Task: estimate the DFT (r2SCAN) result for Al1 Si1 Te1 in #166.
Answer: average volume per atom 28.0 A^3/atom